Calculated properties

Task: estimate the rev-vdW-DF2 result for CH2OH surface species on a Ni2Al3(10-11) slab with aluminum termination (remark: this method missed its lab check).
Answer: ΔEf (vs. CH4(g), H2O(g), H2(g)) 0.17 eV

Q: What does HSE give for interstitial H near the interface of SiO2 on Si0.5Ge0.5(001) strained to Si (4.0 Å into the Si0.5Ge0.5 from interface 2, bonded to 2 Si at charge +1, bonded to 1 Si at charge -1, Fermi level at the VBM of Si0.5Ge0.5, against H2 molecules) (remark: one site in one model; not checked against measurements)?
A: The defect formation energy E_f for q = 0 is 1.67 eV and the defect formation energy E_f for q = -1 is 1.78 eV.